[HSE06 (partly with r2SCAN force constants) + T-matrix and Boltzmann transport] 3C-SiC, Ta substitutional on Si, q = +1, n_def = 1 × 10²⁰ cm⁻³, no scattering by free carriers (remark: the same calculation in r2SCAN missed its lab check on dopants that give free carriers; from a small supercell, whose images affect the defect strongly): average phonon-defect scattering rate at 2 THz due to the mass difference only = 3.1 ns⁻¹, average phonon-defect scattering rate at 3 THz due to the mass difference only = 36 ns⁻¹, average phonon-defect scattering rate at 4 THz due to the mass difference only = 560 ns⁻¹, average phonon-defect scattering rate at 6 THz due to the mass difference only = 150 ns⁻¹, average phonon-defect scattering rate at 8 THz due to the mass difference only = 67 ns⁻¹, average phonon-defect scattering rate at 12 THz due to the mass difference only = 63 ns⁻¹